DFT results

rhombohedral Na<sub>2</sub>TaNbO<sub>6</sub> in R3 / DFT-PBEsol (remark: doubtful: it includes the strain energy of another functional's geometry) / energy of mixing from NaNbO3 and NaTaO3 in the R-3 structure 0.985 meV/atom